DFT results

Pd$_5$Hg$_4$Sb (P4/mmm)
functional: DFT (PBEsol)
atomic volume: 17.3 Å3/atom